Calculated properties

Crystal	Case	Functional	Remark	ε∞ perpendicular to c	ε∞,∥
Gd-doped wurtzite AlN with Gd on 8.33% of cation sites	σ = 0, single SQS configuration, Al44Gd4N48	r²SCAN+rVV10	this method missed its lab check	4.53	4.69
La-doped wurtzite Al0.75Sc0.25N with La on 2.08% of cation sites	σ = 0, single SQS configuration, Al35Sc12LaN48	PBEsol	the same calculation in r2SCAN+rVV10 missed its lab check	5.36	5.59
La-doped wurtzite GaN with La on 33.3% of cation sites	(0001) film, εxx = εyy = -1%, single SQS cell (Ga32La16N48)	PBEsol	the same calculation in r2SCAN+rVV10 missed its lab check	7.60	7.64
wurtzite GaN alloyed with Mg and Ta at 25% and 12.5% of the cation sites, respectively	σ = 0, single SQS configuration, Ga30Mg12Ta6N48	r²SCAN+rVV10	this method missed its lab check	5.52	5.74